Compound  System  Functional  Remark  ⁷¹Ga quadrupole coupling constant (C_Q) [MHz]  Quadrupolar asymmetry
a-In–Ga–Zn–O with cation ratio In:Ga:Zn = 2:2:1  Ga atom (bonded to 4 O; 3.79 Å from the defect) at interstitial H (charge +1; as a hydroxyl; nearest metals Zn at 2.4 Å, Zn at 2.4 Å, In at 2.7 Å, In at 3.4 Å and Ga at 3.5 Å)  DFT-r2SCAN  such values missed their lab check; a learned potential made the glass  -19.6  0.64